First-principles data

At the DFT-r2SCAN level, In3Al3PSb5 (P3m1) (remark: without LO-TO splitting) shows a highest phonon wavenumber at q = 0 (without LO–TO splitting) of 411 1/cm.
At the r2SCAN+D3(BJ)-ATM level, In3GaAl2N6 (P3m1, #156) ((0001)-plane biaxial strain: +2.4%) shows a cell volume per atom of 13 Å³/atom.
At the DFT-PBEsol level, Sc2In3AlN6 (Cmmm, #65) shows a softest optical mode frequency at q = 0 (negative if unstable) of -176.7 1/cm.
According to DFT (LDA), Rb2MgZnF6 (Fm-3m, #225) has a calculated band-gap energy of 5.7 eV.
According to Stillinger-Weber (force field), Zn2Hg2SeTe3 (Pmm2, #25) has a Voigt–Reuss–Hill shear modulus of 17.92 GPa, a VRH Young's modulus of 48.05 GPa, a maximum zone-centre vibrational frequency of the computational cell of 295.3 1/cm, a Voigt-Reuss-Hill Poisson ratio ν_VRH of 0.341, a polycrystalline P-wave velocity of 3.252 km s⁻¹ and a vt (polycrystal) of 1.598 km s⁻¹.
According to mBJ, Zn2SnSiAs4 (I-42m, #121) (under biaxial strain of +1.6% in the (001) plane, other dimensions fixed) has a calculated minimum vertical band gap of 0.526 eV.
According to AM05, TaVIr2O8 (Immm, #71) ((001)-plane biaxial strain: -1%) has a density of electronic states g(E) within roughly 0.4 eV on either side of the Fermi level of 0.408 states/eV per atom, an electron spin polarization in an energy window around EF of 28.22 % and a largest on-site spin moment of 0.989 Bohr magnetons.
At the DFT-r2SCAN level, baddeleyite-type NbNO ((010)-plane biaxial strain: +0.5%) (remark: without LO-TO splitting) shows a highest phonon wavenumber at q = 0 (without LO–TO splitting) of 807 1/cm.
At the DFT-PBEsol level, Hg2CuSbS4 (I-42m) (remark: without LO-TO splitting) shows a highest phonon wavenumber at q = 0 (without LO–TO splitting) of 288 1/cm.
At the DFT-r2SCAN level, Au2Ca2BiSb (P-4m2, #115) shows a density of electronic states g(E) within roughly 0.4 eV on either side of the Fermi level of 0.087 states/eV per atom, a maximum zone-centre vibrational frequency of the computational cell of 199.0 1/cm and an energy of mixing ΔE_mix (reference states: AuCaBi and AuCaSb, both in space group F-43m) of 2.145 meV/atom.
At the MACE-MPA-0 (machine-learned potential) level, Rh3PtAl4 (P4/mmm) (remark: doubtful: the cell is unstable against strain in DFT) shows a bulk elastic modulus of 195 GPa.
According to HSE03, B2 RhAl (Pm-3m) has a cell volume per atom of 13 Å³/atom.
According to TM, MoWRh6 (P-6m2, #187) has a cell volume per atom of 14 Å³/atom.
According to DFT-PBEsol, Cd5SSeTe3 (R3m, #160) has a cell volume per atom of 31 Å³/atom.
At the DFT-HSE06 level, Y3Cd2Ag (P4/mmm, #123) shows a softest optical mode frequency at q = 0 (negative if unstable) of 69.12 1/cm.
At the DFT-PBEsol level, NiAgCu2 (P2/m) shows a density of electronic states g(E) within roughly 0.2 eV on either side of the Fermi level of 0.539 states/eV per atom, a mean magnitude of the group velocity on the Fermi surface of 4.798 10⁵ m/s, a Voigt–Reuss–Hill shear modulus of 56.34 GPa, a VRH Young's modulus of 151.8 GPa, an unscreened plasma energy averaged over polarisation directions of 5.854 eV and a (ρλ)_avg over directions of 8.679 10⁻¹⁶ Ω m².